According to PBEsol on HSE06 geometries, C replacing O adjacent to C replacing O (CO–CO) in alpha-Al2O3 (charge -1, spin 1/2, about C1 symmetry, nucleus: O with 4 Al at 1.83 to 2.10 Å, 3.56 Å from the atom with the most spin) (remark: the sign means little, as η is near 1) has a quadrupole coupling eQVzz/h of ¹⁷O of -1.80 MHz.
At the r2SCAN on HSE06 geometries level, In on Zr's site in monoclinic ZrO2 [P21/c] (charge +1, spin 1, about C1 symmetry, nucleus: O with 2 Zr at 2.08 to 2.13 Å and 1 O at 2.32 Å, 2.98 Å from the atom with the most spin) (remark: a lower, rearranged state exists) shows a quadrupole coupling eQVzz/h of ¹⁷O of -10.5 MHz and a net spin on the atom (in its Voronoi cell) of 0.596 electrons.
At the PBEsol on HSE06 geometries level, S replacing O (SO) in HfZrO4 [No. 7] (polar orthorhombic phase, Hf and Zr in alternate (001) planes, charge +1, spin 1/2, on the O site with 2 Hf and 1 Zr at a mean 2.11 Å, about C1 symmetry, nucleus: O with 2 Hf at 2.07 to 2.20 Å and 1 Zr at 2.17 Å, 2.6 Å from the atom with the most spin) (remark: this charge is never the stable one; the sign means little, as η is near 1) shows a quadrupole coupling eQVzz/h of ¹⁷O of -1.05 MHz.
At the DD-PBE0 on HSE06 geometries level, Ti on Hf's site next to interstitial N in monoclinic HfO2 [P21/c] (charge 0, spin 1/2, about C1 symmetry, nucleus: O with 1 Ti at 1.94 Å and 2 Hf at 2.05 to 2.11 Å, 2.94 Å from the atom with the most spin) (remark: this charge is never the stable one; the sign means little, as η is near 1) shows a quadrupole coupling eQVzz/h of ¹⁷O of -1.95 MHz.
According to r2SCAN on HSE06 geometries, Re on Ga's site in β-Ga2O3 [C2/m] (charge +2, spin 1, on the Ga site with 6 O at a mean 2.00 Å, about C1 symmetry, nucleus: O with 2 Ga at 1.87 to 2.01 Å and 1 Re at 1.98 Å, 1.98 Å from the atom with the most spin) has a quadrupole coupling eQVzz/h of ¹⁷O of 4.89 MHz and a net spin on the atom (in its Voronoi cell) of 0.139 electrons.
According to r2SCAN on HSE06 geometries, Ge replacing Si adjacent to S replacing O (GeSi–SO) in alpha-quartz SiO2 (charge +1, spin 1/2, about C1 symmetry, nucleus: O with 2 Si at 1.62 Å, 2.88 Å from the atom with the most spin) has a quadrupole coupling eQVzz/h of ¹⁷O of -4.92 MHz and a net spin on the atom (in its Voronoi cell) of 0.036 electrons.
At the r2SCAN on HSE06 geometries level, B replacing Si adjacent to N replacing O (BSi–NO) in zircon-type HfSiO4 (charge +3, spin 1/2, about C1 symmetry, nucleus: O with 1 B at 1.41 Å and 2 Hf at 2.13 to 2.34 Å, 2.58 Å from the atom with the most spin) shows a quadrupole coupling eQVzz/h of ¹⁷O of -4.30 MHz and a net spin on the atom (in its Voronoi cell) of 0.013 electrons.
According to HSE06, Cu replacing Zn adjacent to In replacing Zn (CuZn–InZn) in wurtzite ZnO [No. 186] (charge +1, spin 1/2, about C1 symmetry, nucleus: O with 2 Zn at 1.99 Å, 1 In at 2.03 Å and 1 Cu at 2.14 Å, 2.14 Å from the atom with the most spin) has a quadrupole coupling eQVzz/h of ¹⁷O of -2.19 MHz, a field-gradient asymmetry η of 0.63, a net spin on the atom (in its Voronoi cell) of 0.003 electrons and a net p spin on the atom (in its PAW sphere) of 0.003 electrons.
At the r2SCAN on HSE06 geometries level, Sc on Y's site in cubic Y2O3 [Ia-3] (charge +1, spin 1/2, on the Y site with 6 O at a mean 2.28 Å, about C1 symmetry, nucleus: O with 1 Sc at 2.18 Å and 3 Y at 2.27 to 2.38 Å, 2.85 Å from the atom with the most spin) shows a quadrupole coupling eQVzz/h of ¹⁷O of 1.52 MHz and a net spin on the atom (in its Voronoi cell) of 0.084 electrons.